According to r²SCAN+rVV10, the reaction Bi(CH3)3(g) → Bi(CH3)2* + CH3* (dissociative adsorption; Bi(CH3)2 goes to the As atom and CH3 to the In atom) at two bonded surface atoms (bare In and bare As) on InAs(110) surface without adsorbates (1.57 nm² surface cell) has a length of the new Bi-As bond in the product of 2.73 Å and a length of the new C-In bond in the product of 2.17 Å.